Within AMSET (on r2SCAN's bands), ordered In₀.₂Al₀.₈Sb (space group #44) is found to have a mobility of electrons in the cell of 480.0 cm²/(V s) and a mobility of holes in the cell of 433.6 cm²/(V s).